Simulation summary

When an O atom (bonded to 1 In, 1 Ga and 1 Zn; 3.79 Å from the defect) at an O vacancy holding two H (charge +2; as one H on metal and a hydroxyl; the missing O was bonded to 1 In, 1 Ga and 1 Zn; nearest metals In at 2.0 Å, Ga at 2.0 Å, Zn at 2.5 Å, Zn at 2.9 Å and Ga at 2.9 Å) in amorphous InGaZnO4 quenched at 3 K/ps is calculated with HSE06 on r²SCAN geometries (remark: such values missed their lab check; a learned potential made the glass), the C_Q (e²qQ/h) of ¹⁷O is 3.42 MHz.